Formula & Case & Theory & Remark & ⁸⁷Sr principal hyperfine coupling constant of smallest magnitude [MHz] & ⁸⁷Sr hyperfine principal value A2 (ordered by magnitude) [MHz] & Principal HFCC A(⁸⁷Sr), greatest in magnitude [MHz] \\
\hline
antiferrodistortive strontium titanium oxide & Co replacing Ti (Co_{Ti}), charge 0, spin 1/2, about C1 symmetry, nucleus: Sr with 12 O at 2.68 to 2.83 Å, 3.33 Å from the atom with the most spin & HSE06 hybrid DFT & some of the distortion may be the host's own; the isotropic part lacks core polarization & -1.33 & -1.41 & -2.40 \\